First-principles data

According to PBEsol on HSE06 geometries, the V_O–V_O complex in B4 ZnO (charge +1, spin 1/2, about C1 symmetry, nucleus: Zn with 3 O at 1.93 to 1.94 Å, 3.35 Å from the atom with the most spin) (remark: this charge is never the stable one; the isotropic part lacks core polarization) has an isotropic ⁶⁷Zn hyperfine coupling a of 68.6 MHz and an axial ⁶⁷Zn hyperfine coupling b (A∥ = a + 2b) of 4.74 MHz. At the PBEsol on HSE06 geometries level, Re_Ga in Ga1 In1 O4 Zn1 (#10) (Ga and Zn ordered in rows, charge +3, spin 1/2, about Cs symmetry, nucleus: Zn with 4 O at 1.91 to 2.10 Å, 3.34 Å from the atom with the most spin, mean of 2 alike) (remark: the isotropic part lacks core polarization) shows an isotropic ⁶⁷Zn hyperfine coupling a of 1.20 MHz and an axial ⁶⁷Zn hyperfine coupling b (A∥ = a + 2b) of 0.13 MHz.